DFT results

## orthorhombic MnCoB (Ima2)
r2SCAN results
crystallographic density D_x: 7.465 g cm⁻³
average nearest-neighbor distance: 2.146 Å
length of lattice vector a: 4.227 Å
b-axis lattice constant: 5.129 Å
length of lattice vector c: 5.117 Å
mean Mn–neighbor distance (15 nearest neighbors): 2.513 Å

## tetragonal AgCu₂Al (P4/mmm)
r2SCAN results
crystallographic density D_x: 7.960 g cm⁻³
average nearest-neighbor distance: 2.637 Å
length of lattice vector a: 3.964 Å
length of lattice vector c: 3.478 Å
average distance from the Ag site to its 12 nearest neighbors: 2.692 Å